Simulation summary

trigonal ordered Mg0.5Zn0.5S0.5Se0.5 (11-20) surface (space group No. 156), d_slab = 12.1 Å
functional: revPBE+D3(BJ)
remark: doubtful: it includes the strain energy of another functional's geometry
surface energy γ: 0.6 J/m2

orthorhombic In2AlP3 (100) surface (space group No. 44), d_slab = 8.1 Å
functional: PET-OMAD-S (machine-learned potential)
surface energy γ: 0.8 J/m2

trigonal Ge5Si2C (11-20) surface (space group No. 156), d_slab = 9.4 Å
functional: PET-OMAD-S (machine-learned potential)
remark: doubtful: the cells may differ in a second way, such as a distortion that only some of them made, so their differences needn't come from the stated change
surface energy γ: 0.5 J/m2

orthorhombic PdNiGe (010) surface (space group No. 38), d_slab = 11.1 Å
functional: DFT-r2SCAN
remark: doubtful: it includes the strain energy of another functional's geometry
surface energy γ: 1.7 J/m2

tetragonal Ga2AlPAs2 (100) surface (space group No. 119), d_slab = 4.0 Å
functional: PET-OMat-S (machine-learned potential)
surface energy γ: 0.5 J/m2

trigonal Cd2AsCl (11-20) surface (space group No. 156), d_slab = 8.9 Å
functional: PBEsol+D3(BJ)
remark: doubtful: it includes the strain energy of another functional's geometry
surface energy γ: 0.3 J/m2

cubic MoCoSi (110) surface (space group No. 216), d_slab = 5.9 Å
functional: DFT-r2SCAN
remark: doubtful: it includes the strain energy of another functional's geometry
surface energy γ: 2.2 J/m2

orthorhombic ordered In0.5Ga0.5P (110) surface (space group No. 31), d_slab = 10.7 Å
functional: DFT-PBEsol
surface energy γ: 1.0 J/m2

tetragonal Li4NF (001) surface (space group No. 88), d_slab = 4.9 Å
functional: LAK
remark: doubtful: it includes the strain energy of another functional's geometry
surface energy γ: 0.8 J/m2

orthorhombic AuAg3 (001) surface (space group No. 59), d_slab = 5.0 Å
functional: DFT-PBE
remark: doubtful: it includes the strain energy of another functional's geometry
surface energy γ: 1.0 J/m2

Ni2GeSi (space group Pmc21), (010) surface, 11.2 Å film
functional: DFT-PBE
remark: doubtful: it includes the strain energy of another functional's geometry
surface energy γ: 2.0 J/m2

tetragonal BaNiS2 (100) surface (space group No. 129), d_slab = 8.7 Å
functional: PET-OMat-S (machine-learned potential)
surface energy γ: 0.6 J/m2